Simulation summary

formula & symmetry & system & functional & result \\
\hline
intermetallic Ca$_2$PtAu(010) surface & Amm2 & 3.9 Å thin film & r2SCAN+SOC & calculated electronic band gap 0.0 eV \\
AgAlS2 & P3m1 & Bi substituting for Ag, 1 in 9 & rSCAN & net spin magnetization integrated over the cell 2 μ_B; maximum local spin moment 0.752 μ_B \\
LuScH2O2Se2 & Pm & - & r2SCAN & electron effective mass m* 1.36 m_e \\
intermetallic Ti$_2$Ir$_3$Rh$_3$ & P-6m2 & tantalum at the titanium position ($\mathrm{Ta_{Ti}}$) (site 2 of 2), substitution level 1/6 & BLYP & density of states N(E) averaged over approximately E$_F$ ± 0.4 eV 0.794 states/eV per atom \\